DFT results

| Crystal | Symmetry | Functional | Theoretical E<sub>g</sub> (direct) [eV] |
|---|---|---|---|
| MgHg2ZnS4 | Pmm2 | MS2 | 0.985 |